Simulation summary

AuAl8 intermetallic [No. 139], (001) facet, film 6.0 angstroms in thickness
functional: DFT (PBEsol)
work function: 4.56 eV

strontium lanthanum nickel oxide SrLaNiO4 [No. 63], substitutional yttrium on the lanthanum site (Y_La), 1-in-4 replacement
functional: r2SCAN+rVV10
density of states within about 0.4 eV of the Fermi level: 0.115 states/eV per atom
spin polarisation near the Fermi level: 80.82 %
net spin moment of the cell: 3.998 μB
largest spin moment on one atom: 1.173 μB

Si3C(11-20) slab [No. 187], film 8.5 angstroms in thickness
functional: N12
ionization potential: 4.59 eV

ordered Cd0.2Hg0.8S0.5Se0.5 [No. 8]
functional: r2SCAN meta-GGA
lattice constant a: 30.40 Å
lattice constant b: 4.285 Å
lattice constant c: 8.568 Å
β of the conventional cell: 98.09 °

CaOBr, two-dimensional (2D) nanosheet
functional: r2SCAN meta-GGA
ionization potential: 7.80 eV

NiAs-type aluminium arsenide, substitutional selenium on the aluminum site (Se_Al), 1-in-18 replacement
functional: r2SCAN meta-GGA
density of states within about 0.4 eV of the Fermi level: 0.185 states/eV per atom

MgY3Pd2CuAl2(110) slab [No. 38], film 5.7 angstroms in thickness
functional: r2SCAN meta-GGA
surface energy: 1.42 J/m²

NbMo3S3Se5 [No. 8], substitutional bismuth on the sulfur site (Bi_S) (next to 2 Mo and 1 Nb), 1-in-6 replacement
functional: HSE06+D3(BJ)
remark: doubtful: the average over energy may be far from the value at the Fermi level itself, and can even change the other way
density of states within about 0.4 eV of the Fermi level: 0.160 states/eV per atom

indium gallium aluminum nitride InGaAlN3 [No. 9], substitutional cadmium on the indium site (Cd_In), 1-in-6 replacement
functional: DFT (PBEsol)
remark: doubtful: the moment doesn't fit the electron count, so bands are partly filled on this k-mesh
net spin moment of the cell: 0.778 μB
largest spin moment on one atom: 0.114 μB

Mn2Fe2PdNi5 intermetallic [No. 47]
functional: WC
net moment: 1.39 μB per atom

In2SSe2 [C2/m], sheet, 1 layer
functional: HSE06+D3(BJ)
remark: doubtful: it includes the strain energy of another functional's geometry
energy of formation: -0.55 eV per atom

Ti2CSn [C2/m]
functional: DFT (PBEsol)
calculated band gap: 0.00 eV

K2YSbS4 [P2/m], neutral Sb-on-S antisite (next to 2 Sb and 1 Y), 32-atom cell, from the pure elements
functional: PET-OMat-S (machine-learned potential)
defect formation energy: 2.67 eV

barium magnesium aluminum germanide Ba2MgAl3Ge4 [No. 115], neutral vacancy on the germanium sublattice (V_Ge) (site 2 of 3), 30-atom host supercell, chemical potentials taken from the elemental phases
functional: PET-OMAD-S (machine-learned potential)
defect formation energy: 1.24 eV

PtAu3 [P4/mmm], (110) surface, 8.1 Å film
functional: HSE06 hybrid DFT
remark: doubtful: it includes the strain energy of another functional's geometry
surface energy: 1.18 J/m²

sodium lithium zirconium oxide Na2Li2ZrO4 [No. 12]
functional: TASK
calculated band gap: 5.14 eV